Computed values

Task: estimate the DFT-PBEsol result for BeZnCd2S4 (P-42m) (remark: doubtful: the cell and its end members may not have kept one structure).
Answer: energy of mixing from BeCd3S4 and BeZn3S4 in the P-43m structure 13.29 meV/atom